DFT results

Task: estimate the transition-state theory on rev-vdW-DF2//r2SCAN+rVV10 result for the reaction aniline → NHPh* + H* (by N-H scission, opening one of the surface's Si-O bonds) on non-crystalline SiO2 with an areal fluorine density of 4.1 atoms nm⁻² (1.45 nm² cell, gas at 10 Pa) (remark: this method missed its lab check on sticking probabilities; one patch of a glass that a learned potential made; the slab has a lower form; with estimated vibrations).
Answer: log10(k/s⁻¹) from the adsorbed state at 250 °C 0.2